Simulation summary

monoclinic InGaAlSb3 (P2) was studied in r²SCAN, where its length of lattice vector a equals 6.290 Å, its b equals 6.308 Å and its c lattice constant equals 9.900 Å.
Within HSE, Cu_Zn in rhombohedral Sr3ZnPtO6 (R-3c) (sublattice concentration 1/4) (remark: doubtful) is found to have a calculated maximum gap around the Fermi energy of 3.184 eV.